DFT results

At the r²SCAN+rVV10 level, AgSb (#63) shows a mean atomic volume of 22.4 A^3/atom.
At the r²SCAN+rVV10 level, a disordered solid solution of Ge0.943Pb0.057Te (#160) shows a mean atomic volume of 27.7 A^3/atom.
According to r2SCAN meta-GGA, a disordered solid solution of Al0.938Mo0.062P (#216) has a mean atomic volume of 20.6 A^3/atom.
At the r²SCAN+U level, a disordered solid solution of Sr3V1.75Ti0.25O7 (#139) shows a mean atomic volume of 12.6 A^3/atom.